Calculated properties

At the DFT (PBEsol) level, RbCs4F5 (space group C2/m, no. 12) shows an E_f of -2.7 eV per atom.

At the DFT (PBEsol) level, Ag2InAlTe4 (space group I-4, no. 82) (remark: doubtful) shows an average ε_∞ of 10.74, a direction-averaged lattice contribution to the thermal conductivity at 300 K of 2.398 W m-1 K-1, a basal-plane (⊥ c) lattice thermal conductivity at T = 300 K of 2.452 W m-1 K-1, a lattice thermal conductivity κ_L along c at 300 K of 2.289 W m-1 K-1, a mean κ_lat of the monoisotopic crystal at T = 300 K of 2.408 W m-1 K-1 and a long-wavelength index of refraction (isotropic average) of 3.277.

According to CAM-B3LYP, Cu3TaTe4 (space group P-43m) has a computed electronic band gap of 4.3 eV.

According to HISS, MnFeIr6Al4 (space group C2/m, no. 12) has a D(E) averaged from about 0.4 eV below to about 0.4 eV above E_F of 0.106 states/eV per atom, a spin polarization around the Fermi energy of 43.98 %, a max. atomic spin moment m_s of 4.228 μ_B and an E_mix (ref. MnIr3Al2 and FeIr3Al2, both P-3m1) of -17.69 meV/atom.